Au₂In₂Sn [#164], (101̄0) surface, 11.9 Å slab by DFT-PBEsol -> WF 4.28 eV
GaIr₂Ti [#139], (100) surface, 6.1 Å slab by DFT-r2SCAN -> WF 4.58 eV
CoGeSc₂Si [#12], (010) surface, 7.8 Å slab by DFT (LDA) -> WF 4.18 eV
Al₃N₄Ti [#139], (100) surface, 6.2 Å slab by optB88-vdW -> WF 2.45 eV
cubic potassium hexabromoiridate, (111) surface, 5.9 Å slab by DFT-r2SCAN -> WF 6.16 eV
SnTi₅ [#65], (100) surface, 8.0 Å slab by DFT-HSE06 -> WF 3.96 eV
Au₅Cu [#189], (101̄0) surface, 4.2 Å slab by DFT-PBEsol (remark: doubtful) -> WF 5.38 eV
NiTe [R3m], sheet, 3 layers by r2SCAN+D3(BJ) -> WF 4.73 eV